First-principles data

MS0 gives Hg3STe2 (space group P1) a mean electron effective mass of 0.70 m_e. rev-vdW-DF2 gives TiSb2O6F2 (space group P-3m1, #164) a mean electron effective mass of 0.40 m_e. rSCAN gives RbHg2InTe4 (space group I222, #23) a mean electron effective mass of 0.26 m_e. mBJ gives Zn4InAlO7 (space group P63/mmc, #194) a mean electron effective mass of 0.40 m_e. DFT-LDA gives a 2D sheet of ordered SnSe0.75Te0.25 (in the Ge4Se3Te lattice) (remark: doubtful: the gap is so narrow that the bands may be inverted) a mean electron effective mass of 0.40 m_e. TASK predicts that ThRhAs (space group F-43m) (on the lattice of ThRhSb) has a mean electron effective mass of 0.07 m_e. PBEsol+D3(BJ) gives RbMg4As3 (space group P4/mmm, #123) a mean electron effective mass of 0.37 m_e. TASK predicts that CsRb2Ag3As2 (space group R-3m, #166) (biaxially strained by -4.5% in the (0001) plane) has a mean electron effective mass of 0.31 m_e. HSE06+D3 predicts that AuCN (space group R3m, #160) has a mean electron effective mass of 0.49 m_e. mTASK predicts that CF4 (space group Cmc21) (at 2 GPa) has a mean electron effective mass of 0.84 m_e. DFT (PBEsol) gives Cd2ZnS2Se (space group Cmc21, #36) a mean electron effective mass of 0.11 m_e. DFT (PBEsol) predicts that KNaSrCaCl6 (space group R3, #146) has a mean electron effective mass of 0.43 m_e. r2SCAN meta-GGA predicts that K2PbBr6 (space group I4/m, #87) has a mean electron effective mass of 0.44 m_e. r2SCAN meta-GGA predicts that BaBF5 (space group Pmn21, #31) (+1.5% biaxial strain parallel to (001), zero out-of-plane strain) has a mean electron effective mass of 0.59 m_e. r2SCAN meta-GGA predicts that BaPbO2 (space group P4/mmm, #123) has a mean electron effective mass of 0.21 m_e. DFT (PBEsol) predicts that Cd2InSbO6 (space group R3, #146) has a mean electron effective mass of 0.15 m_e. DFT (PBEsol) gives YNbO4 (space group I41/amd, #141) a mean electron effective mass of 0.99 m_e. r2SCAN meta-GGA predicts that MgZrCoIn (space group F-43m, #216) (in the MgZrIrIn lattice) has a mean electron effective mass of 1.38 m_e. DFT (PBEsol) predicts that zircon LuVO4 (-1% uniaxial strain parallel to [110]) has a mean electron effective mass of 1.09 m_e. r2SCAN meta-GGA predicts that In6MoO12 (space group R-3, #148) (remark: doubtful) has a mean electron effective mass of 2.45 m_e. r2SCAN meta-GGA predicts that Mg8S5Se2Te (space group P3m1, #156) has a mean electron effective mass of 0.26 m_e. r2SCAN+rVV10 predicts that In2Te2S3 (space group C2/m, #12) has a mean electron effective mass of 0.16 m_e. DFT (PBEsol) predicts that Mg4SnO5 (space group I4) has a mean electron effective mass of 0.74 m_e. DFT-LDA gives C5H13O3P (space group P21/c, #14) (at 1 gigapascals) a mean electron effective mass of 0.71 m_e. WC gives Cd6S2SeTe3 (space group Cm) (remark: doubtful: the gap is so narrow that the bands may be inverted) a mean electron effective mass of 0.05 m_e. r2SCAN+SOC predicts that ZrFe2Sn (space group Fm-3m, #225) (remark: doubtful: a missing or small moment may come from starting with too little spin, or none) has a mean electron effective mass of 1.13 m_e. HSE06 hybrid DFT predicts that Pb2AlNbO6 (space group Fm-3m) has a mean electron effective mass of 0.58 m_e. HLE16 predicts that C20H18 (space group C2, #5) (+3.6% biaxial strain parallel to (001), zero out-of-plane strain) has a mean electron effective mass of 5.33 m_e. DFT (PBEsol) predicts that a sheet of CdI2 has a mean electron effective mass of 0.45 m_e. r2SCAN+D3(BJ) predicts that C18H14N2S4 (space group P21/c, #14) (biaxially strained by -0.5% in the (100) plane) (remark: doubtful) has a mean electron effective mass of 2.90 m_e. SCAN gives Li2CaNb2O7 (space group I4/mmm, #139) a mean electron effective mass of 0.44 m_e. r2SCAN meta-GGA predicts that SnSi5Ge6 (space group C222, #21) has a mean electron effective mass of 0.28 m_e.